Formula & Space group & Case & Theory & Adsorption energy of H by RPBE [eV] & Adsorption energy of O by RPBE [eV] & Adsorption energy of H less that of O by RPBE [eV] \\
\hline
MnNi5 & Cmmm & (131) surface & RPBE & -0.45 & -0.05 & -0.40 \\